Calculated properties

A thin film exposing the (001) face of TiPt₄ (thickness: approx. 14 Å, indexing: ordered cell, substitution: Au for outermost Pt) was studied in HSE06, where its density of states within about 0.2 eV of the Fermi level equals 0.579 states/eV per atom.